DFT results

Crystal & Space group & Case & Method & Remark & Result & experiment \\
\hline
Fe2Zn2OS3 & C222 & - & HISS & - & net magnetization 0.00 Bohr magnetons per atom & - \\
Zn₂BeSTe₂ & P6₃mc & +1.5% (11-20) biaxial strain & PET-OMAD-S (machine-learned potential) & - & cell volume per atom 23.5 Å³ per atom & - \\
cesium zirconium bromide & P-3m1 & - & PBEsol & doubtful & m_h* (harmonic average over directions) 1.351 m0 & - \\
KPt2Se3 & R-3m & - & r2SCAN & - & cell volume per atom 25.7 Å³ per atom & - \\
BaSrZn2Ge2 & P-3m1 & - & MACE-MPA-0 (machine-learned potential) & - & lowest ω_opt(Γ) (< 0 if imaginary) 64.04 1/cm & - \\
CuAg₃ & I4/mmm & - & PBEsol & - & stiffness matrix element C13 113.8 GPa; stiffness matrix element C33 155.3 GPa; stiffness matrix element C44 54.33 GPa; Voigt-Reuss-Hill Poisson ratio ν_VRH 0.381 & - \\
CuRh₃ & P4/mmm & - & TPSS & - & cell volume per atom 13.3 Å³ per atom & - \\
AuC₂N₃ & Cmcm & - & evGW0@r2SCAN & - & theoretical bandgap energy 3.62 eV & - \\
Cu3Au-type Pt₃Ni & - & - & r2SCAN & - & electronic DOS in a window of about ±0.2 eV centered on the Fermi energy 1.327 states/eV per atom; average v_F 3.227 10⁵ m/s; largest on-site spin moment 1.032 μB & - \\
LaNbO4 & P2/c & - & r2SCAN & - & lowest ω_opt(Γ) (< 0 if imaginary) 109.5 1/cm; ε_∞ (isotropic average) 4.558; orientationally averaged refractive index in the long-wavelength limit 2.135 & LaNbO4 (C2/c): refractive index 2.087 (at 589 nm, least principal value) \\
Hg₂Cd₃S₅ & R3m & -2% strain applied along the [0001] axis & MS0 & - & cell volume per atom 25.6 Å³ per atom & - \\
PdPtNi2GeSi & P4mm & -0.8% uniaxial strain along [110] & MACE-MPA-0 (machine-learned potential) & without LO-TO splitting & highest phonon wavenumber at q = 0 (without LO–TO splitting) 392 1/cm & - \\